Compound	Symmetry	Case	Theory	Remark	Result
Pb6I3Br11	C2/m, No. 12	-	r2SCAN+rVV10	-	density 6.10 g/cm³; energy above competing phases 35 meV/atom; cohesive energy 2.85 eV/atom
NaBa2H5	I4mm, No. 107	-	DFT-r2SCAN	-	formation energy -0.50 eV/atom
CuI, doped with 10^17 cm⁻³ O, grown at 350 °C with anion share 0.4 and 10^0 bar of hydrogen	-	-	VASP (PBEsol with hybrid band edges)	hydrogen from H2 or its compound with the anion, whichever gives it the lower chemical potential	log10 of the holes per cm³ 18.59; log10 of the compensating charge per cm³ 18.46; log10 of the solubility per cm³ 18.65; supersaturation -0.240 eV
GdBrCl2	Cm, No. 8	-	r2SCAN+rVV10	-	density 3.91 g/cm³; energy above competing phases 56 meV/atom; cohesive energy 4.54 eV/atom
ThTe	Pm-3m, No. 221	-	DFT-PBE	-	formation energy -1.09 eV/atom
RhOF	P2_1/c, No. 14	start: r²SCAN	G₀W₀@r2SCAN	-	least direct gap by G0W0 from r2SCAN 1.50 eV; excess of the least direct gap over the band gap by G0W0 from r2SCAN 0.08 eV
KPd3In2	P6/mmm, No. 191	(20-21) face	DFT-r2SCAN	-	surface energy 0.91 J/m2
RaZnOTe	Cmcm	-	DFT-HSE06	-	calculated band gap 2.28 eV
LuAuBi	F-43m	-	r2SCAN+rVV10	-	formation energy -0.55 eV/atom
silver containing trace bismuth at 350 °C under an applied +0.4 GPa	-	-	DFT-PBEsol	positive pressure is hydrostatic tension	solute-vacancy binding energy 0.265 eV; solute's relaxation volume 11.1 Å³; attempt frequency 1.87 THz
as-grown Ge:Ga (Ga concentration 10^20.45 cm⁻³, growth at 600 °C)	-	-	VASP (PBEsol with hybrid band edges)	in holes, at the solubility limit	log10 of the doping limit per cm³ 20.39
Li2Si2O5	Ccc2	-	DFT-HSE06	-	calculated band gap 7.17 eV
cubic perovskite SrHfS3	-	-	DFT-r2SCAN	-	shear modulus 42 GPa; Young's modulus 108 GPa
Hg impurity in 400-nm-thick Ga17In19N36 with a doping density of 1 × 10¹⁸ cm⁻³	-	-	VASP (PBE+U)	-	level above the valence edge 0.7093 eV; log10 of the SRH lifetime -8.95 s
HfO2: polar orthorhombic HfO2 with 1 C and 1 La added, and 1 Hf and 2 O removed, in charge state +1, structure 903488	-	-	our DFT code (PBEsol)	-	energy from the start -0.24 eV
K2LiAlCl6	P-3m1, No. 164	-	r2SCAN+rVV10	-	magnetic moment 0.00 μB/atom
TmNiBC	P4/nmm, No. 129	(001) face	PET-MAD (on structures that it relaxed, not DFT)	-	barrier to splitting gaseous NH3 by a learned potential, which relaxed the structures 0.00 eV; barrier to splitting adsorbed NH3 by a learned potential, which relaxed the structures 0.70 eV
Ca2ZnBr6	P-31m, No. 162	-	vdW-DF3-opt2	-	calculated least direct gap 3.03 eV
CePdP	P63/mmc	(0001) surface	r2SCAN+rVV10	-	work function 2.62 eV
zinc-doped GaSb with a dopant concentration of 10^19.88 cm⁻³, grown at 700 °C and anion share 0.9	-	-	VASP (PBEsol with hybrid band edges)	-	log10 of the holes per cm³ 19.88; log10 of the compensating charge per cm³ 17.11; supersaturation -0.347 eV
MgGeBr4	R-3m, No. 166	-	DFT-HSE06	-	calculated least direct gap 3.37 eV
BaNbAsO5	Pnma, No. 62	-	DFT-r2SCAN	-	density 5.08 g/cm³; energy above competing phases 46 meV/atom; cohesive energy 5.77 eV/atom
Ba2CaF6	P-3, No. 147	-	r2SCAN+rVV10	-	energy above competing phases 23 meV/atom
AcThB2C2	C2/m	-	DFT-r2SCAN	-	volume 16.8 Å³/atom